[r²SCAN] AlZn2Cu (Pmmn, orthorhombic): ΔE_f = -0.07 eV atom⁻¹
[r²SCAN] AlV7 (Cmmm, orthorhombic): free-carrier plasma energy without interband screening = 3.09 eV, unscreened plasma energy (minimum over polarisation directions) = 2.63 eV, energy of the lowest plasmon mode = 16.96 eV, plasmonic FOM (−Re ε/Im ε) at 633 nm = 0.07, solar absorptance α_s (opaque) = 37 %, T_lum (film thickness 10 nm) = 21 %